DFT results

With r2SCAN ΔSCF on HSE06+D3(BJ) geometries, we obtain for a Hf atom (bonded to 6 O at 2.00 to 2.43 Å and 1 Cl at 2.44 Å; bonded to the added Cl; 2.6 Å into the amorphous HfO2 from the interface) at an O dangling bond (backed by two Hf) with Cl in place of the O (charge 0; 1.0 Å into the amorphous HfO2 from the interface) in a stack of amorphous HfO2 on monolayer WS2 (remark: atoms' shifts narrowly missed their lab check; one small model of the interface; the frozen core made Hf's shifts 21% too large in test molecules) a core-level Hf 4f binding-energy shift (relative to the mean line inside the amorphous HfO2 without the defect) of -0.29 eV.
With PBEsol, we obtain for the band of the bend of OH bonded to two Al (the 3rd highest in wavenumber of 3 such; 4 modes per cell) at the reacting site after the step O-H* + O-MoF5* → (O)2MoF4* + HF (earlier: MoF6 binds at O-H and loses F as HF) on hydroxylated α-Al<sub>2</sub>O<sub>3</sub>(0001) surface with 15.3 bridging OH groups per nm² (1.4 nm² supercell) (remark: not checked against measurements; the product may have lower forms; rough, from few k-points) an infrared intensity (per cell, summed over both in-plane directions) of 860 km/mol.
With DD-PBE0 on HSE06 geometries, we obtain for N on the O site neighboring Cu on the Zn site in ZnO (charge -1, spin 1/2, about C3v symmetry, nucleus: Cu with 1 N at 1.87 Å and 3 O at 2.04 Å, part of the defect and with the most spin) a net spin on the atom (in its Voronoi cell) of 0.683 electrons.
With r2SCAN+rVV10, we obtain for the etch step CF4(g) → CF3 (on 1 Ru) + F (on 1 Ru), where the CF3 is held only through its F, with no bond from its C to the surface (CF4 breaking its C-F bond) on pristine RuO<sub>2</sub>(110) surface (surface unit cell of 1.18 nm²) (remark: r2SCAN+rVV10's magnetism here may be an artefact) a F-C distance at the transition state (a bond that the reaction breaks) of 2.04 Å and a lower bound on the transition state's imaginary frequency of 231 cm-1.
Calculations on diffusion of the W self-interstitial along the coincidence interface of tetragonal WSi2(110) with Ta-terminated WC-type TaN(0001) (4:9 heterointerface supercell, azimuthal angle 0.2°, misfit strain of 3.1% and 2.3% accommodated in TaN) with r2SCAN (remark: this method missed its lab check; an idealized interface; may depend on the cell's width; the defect's lowest form includes an antisite, and might come apart; a path might leave an antisite behind) yield a migration barrier (along [-111]) of 3.24 eV, a migration barrier (in the plane, perpendicular to [-111]) of 3.24 eV, a migration barrier in the easiest direction minus the bulk's of 1.59 eV and a migration barrier in the easiest direction minus the bulk's, plus the segregation energy of -3.00 eV.
Calculations on O_i defect in amorphous In-Ga-Zn oxide, cation ratio In:Ga:Zn = 3:2:1 with r2SCAN (remark: a learned potential made the glass; not checked against measurements; it may sooner change its charge at some sites; a lower hop is often missed) yield a standard deviation over sites of the lowest single-hop barrier (charge -2, the spare oxide ion moves on) of 0.26 eV.
With rev-vdW-DF2, we obtain for the splitting of surface-bound Si<sub>3</sub>H<sub>8</sub> into surface-bound SiH<sub>3</sub>SiH<sub>2</sub>SiH<sub>2</sub> and H on the Ni/Si-terminated (111) face of NiSi already carrying 2.6 PF<sub>3</sub> adsorbates per square nanometer (1.16 nm² surface supercell) (remark: not checked against measurements; an adsorbed state may be short-lived) a reaction energy (each species adsorbed separately) of -1.25 eV.
With r2SCAN+rVV10//rev-vdW-DF2, we obtain for the reaction TaCp2N* → TaCpN* + (Cp)* on N-terminated ε-TaN(10-11) (remark: the same calculation in rev-vdW-DF2 missed its lab check; an adsorbate's ring lies on the surface, and has nearly left its metal) an activation barrier from the adsorbed reactant of 0.27 eV.
Calculations on the perovskite phase of LaLuO<sub>3</sub> (+2% biaxial strain in the (110) film plane, Pnma symmetry) with r2SCAN+rVV10 (remark: not checked against measurements) yield a strain energy relative to the stress-free cell of 19.5 meV per formula unit and a mean in-plane stress (positive if tensile) of 3.0 GPa.
Calculations on the 36 Zn atoms in amorphous Ga-Zn oxide (Ga:Zn = 1:1) (defect-free, quenched sample 6) with r2SCAN (remark: not checked against measurements; a learned potential made the glass) yield a standard deviation over atoms of the initial-state Zn 1s shift of 0.25 eV, a lowest initial-state Zn 1s binding-energy shift (relative to their mean) of -0.42 eV and a highest initial-state Zn 1s binding-energy shift (relative to their mean) of 0.81 eV.
Calculations on H at an interstitial site in cubic Y<sub>2</sub>O<sub>3</sub> [Ia-3, no. 206] (total magnetic moment 1 μB for q = 0 and 0 μB for q = -1, metastable configuration at q = 0) with HSE06 (remark: one charge is never the lowest (negative U); such energies were too low in their lab check) yield a vertical emission energy if radiative (electron capture at charge 0) of 2.37 eV and a vertical photoionization energy (electron release from charge -1) of 5.12 eV.
With r2SCAN+rVV10, we obtain for acetic acid adsorbed on InP(100)-(2×2), ending in P dimers with one H each (undissociated, 0.72 molecules/nm²) a shortest nonbonded distance from adsorbate H to surface P of 2.25 Å, a largest change in C-O bond length on adsorption of -0.029 Å, a largest change in O-H bond length on adsorption of 0.026 Å and a largest change in C-C bond length on adsorption of -0.002 Å.
Calculations on the aqueous cleavage of the Si-Si bond of Si(SiH3)(OH)2-SiH3 (a cluster model of silicon) by F⁻ (6 further explicit waters, etchant at 1 mol/L, associative path) with LC-ωPBE-D3(BJ)/SMD//B3LYP-D4 (remark: this method missed its lab check) yield a Gibbs energy of the reactant complex relative to the separated reactants (25 °C) of 4.2 kJ/mol, a Gibbs energy of the first transition state relative to the separated reactants (Si-F forms, 25 °C) of 41.0 kJ/mol, a Gibbs energy of the first intermediate relative to the separated reactants (adduct, 25 °C) of 28.3 kJ/mol, a Gibbs energy of the second transition state relative to the separated reactants (Si-Si breaks, 25 °C) of 55.7 kJ/mol, a Gibbs energy of the second intermediate relative to the separated reactants (with the bond broken and a new group on the center, 25 °C) of 39.4 kJ/mol and a Gibbs energy of the third transition state relative to the separated reactants (H transfer, 25 °C) of 35.9 kJ/mol.
With r2SCAN, we obtain for a free-standing wire, 0.44 nm across and running along [110], of RhSi [P2<sub>1</sub>3, no. 198] (8 atoms per unit cell, composition Rh<sub>4</sub>Si<sub>4</sub>, T = 300 K, transport along the wire axis) (remark: not checked against measurements; partly reconstructed from the ideal cut; magnetic here, unlike the bulk, perhaps spuriously; another spin state competes; another spin state is nearly tied, and may conduct very differently) a ballistic conductance (Fermi level shifted by -0.1 eV) of 1.37 G₀.
Calculations on CH<sub>3</sub>OH(ads) → CH<sub>3</sub>O(ads) + H(ads) on Ru(0001) at a CH<sub>2</sub>CHCH<sub>2</sub> precoverage of 2.9 nm⁻² (1.02 nm² surface supercell) with harmonic transition-state theory on rev-vdW-DF2 (remark: this method missed its lab check on clean surfaces' barriers; any barrier to entering the layer is left out) yield a log10 of the reaction probability per collision from the gas (300 °C, if the layer doesn't block it) of -2.2.
With ωB97M-V/SMD//B3LYP-D4, we obtain for the reaction of H<sub>2</sub>O with HfF<sub>3</sub>(NH<sub>2</sub>) in water to give NH<sub>3</sub> and HfF<sub>3</sub>(OH) (1 M in pure H2O, no dissociation, no explicit solvent waters) (remark: checked against only a few measurements) a Gibbs energy of reaction at 25 °C of -72.1 kJ/mol and an electronic energy of reaction of -60.8 kJ/mol.